Li$_2$MnGeO$_5$ (space group #129) was studied in r²SCAN, where its total magnetic moment per atom equals 0.0 μ_B/atom.
MnNiPI (space group #156) was studied in PBE, where its total magnetic moment per atom equals 0.8 μ_B/atom.
barium nickel molybdenum selenide (Ba$_2$NiMoSe$_6$) (space group #225) (at 6 gigapascals) was studied in WC (remark: doubtful), where its total magnetic moment per atom equals 0.1 μ_B/atom.
strontium titanium manganese oxide (Sr$_2$TiMnO$_6$) (space group #123) (at 8 gigapascals) was studied in PBE (remark: not the ground state), where its total magnetic moment per atom equals 0.3 μ_B/atom.
Within PBEsol, strontium ruthenium niobium oxide (Sr$_2$RuNbO$_6$) (space group #87) (biaxially strained by +0.75% in the (001) plane) is found to have a total magnetic moment per atom of 0.1 μ_B/atom.
CsTiBr3 (space group P63/mmc) (+3% biaxial strain in the (0001) plane) was studied in r²SCAN (remark: doubtful: the k-mesh, or the interpolation on it, may be too coarse), where its total magnetic moment per atom equals 0.3 μ_B/atom.
LiZnVO4 (space group P4122) was studied in PBE+U, where its total magnetic moment per atom equals 0.0 μ_B/atom.
CsTiCl$_3$ (cesium titanium trichloride) (space group #194) (biaxially strained by -1% in the (0001) plane) was studied in PBE (remark: doubtful: the k-mesh, or the interpolation on it, may be too coarse), where its total magnetic moment per atom equals 0.2 μ_B/atom.
Within PBEsol, the Mo-Co compound MoCo$_9$ (space group #187) (ε$_{biax}$ = +1.6% in the (0001) plane, all other strains zero) is found to have a total magnetic moment per atom of 1.4 μ_B/atom.
lanthanum cobalt tin oxide (La$_2$CoSnO$_6$) (space group #225) (at 10 gigapascals) was studied in PBE, where its total magnetic moment per atom equals 0.0 μ_B/atom.
sodium beryllium manganese fluoride (NaBe$_3$MnF$_9$) (space group #188) was studied in PBE+U, where its total magnetic moment per atom equals 0.4 μ_B/atom.
Within PBEsol, lithium silver iridium oxide (LiAg$_3$Ir$_2$O$_6$) (space group #12) ([010] axis strained uniaxially by -1%) is found to have a total magnetic moment per atom of 0.2 μ_B/atom.
Within PBEsol, Ba2BiVO6 (space group P4/mmm) is found to have a total magnetic moment per atom of 0.0 μ_B/atom.
Within rVV10, the Co-Al compound CoAl$_2$ (space group #164) is found to have a total magnetic moment per atom of 0.2 μ_B/atom.
Within TASK, NiO (space group R-3m) is found to have a total magnetic moment per atom of 0.0 μ_B/atom.
magnesium manganese fluoride (MgMnF$_4$) (space group #65) was studied in HSE06, where its total magnetic moment per atom equals 0.8 μ_B/atom.
rutile vanadium dioxide (space group #136) (ferromagnetically ordered) was studied in r²SCAN, where its total magnetic moment per atom equals 0.3 μ_B/atom.
In experiments on MnFeCoNi (fcc, Fm-3m), the saturation moment per atom is 0.19 μB (as-cast, not at 0 K). the Mn-Fe-Co-Ni compound MnFeCoNi (space group #25) was studied in LDA (remark: doubtful: the run may have ended in a false, metastable or unconverged electronic or spin state), where its total magnetic moment per atom equals 0.0 μ_B/atom.
MnTe$_2$ (manganese ditelluride) (space group #205) was studied in LDA (VWN), where its total magnetic moment per atom equals 1.0 μ_B/atom.
Within PBE, Heusler FeCo$_2$In is found to have a total magnetic moment per atom of 1.3 μ_B/atom.
MgCoO2 (space group R-3m) was studied in PW91, where its total magnetic moment per atom equals 0.8 μ_B/atom.
Within r²SCAN, Sr$_2$MnO$_3$F (space group #129) is found to have a total magnetic moment per atom of 0.6 μ_B/atom.
lanthanum iron aluminum oxide (La$_2$FeAlO$_6$) (space group #123) was studied in PBE (remark: doubtful), where its total magnetic moment per atom equals 0.2 μ_B/atom.
lanthanum bismuth iron oxide (LaBiFe$_2$O$_6$) (space group #146) (ferromagnetically ordered) was studied in HSE03, where its total magnetic moment per atom equals 1.0 μ_B/atom.